[r2SCAN+rVV10] OH-terminated α-cristobalite SiO2(101) with 4.9 single Si-OH groups per nm², band of the Ru-N stretch of NH2 bonded to N and Ru (mixed with the skeletal bend at NH bonded to N and Ru; one mode per cell) at the reacting site after the step O-Ru(EtCp)* + N2H4 → O-Ru(NHNH2)* + EtCpH (earlier: Ru(EtCp)(dmpd) binds at O-H and loses dmpd as Hdmpd; dmpd = 2,4-dimethylpentadienyl), in-plane cell area of 1.6 nm² (remark: not checked against measurements; the product may have lower forms; less sure, as it couples to atoms that were held): IR intensity per cell with the field normal to the surface = 4.1 km/mol